gold aluminum sulfide AuAlS2 (P63/mmc, No. 194), at T = 300 K by r2SCAN => lattice contribution to the thermal conductivity parallel to a 14 W/mK, b-direction phonon thermal conductivity kph 14 W/mK, κL along c 26 W/mK
bismuth scandium telluride BiScTe3 (R3m, No. 160), at T = 600 K by r2SCAN+rVV10 => lattice component of thermal conductivity (κl) 1.1 W/mK, lattice thermal conductivity without isotope scattering 1.1 W/mK, lattice thermal conductivity at a crystallite size of 100 nm 0.86 W/mK, lattice thermal diffusivity αL 0.89 mm²/s, heat capacity at constant volume (Cv) 1.27 MJ/(m³ K), anharmonic phonon linewidth as a percentage of phonon frequency (weighted by heat capacity) 4.3